First-principles data

Task: estimate the r2SCAN+rVV10 result for trigonal TcRuCl6 (space group P-31m).
Answer: formation energy per atom -0.93 eV/atom